Calculated properties

Compound, Theory, Result
an adatom of F on free-standing monolayer 2H-WSe2, HSE06, equilibrium charge state at midgap -1 e; highest stable charge state 1 e; minimum stable defect charge q_min -1 e
isolated hydrogen adatom on an unsupported 2H-WTe2 monolayer, rev-vdW-DF2, equilibrium charge state at midgap 1 e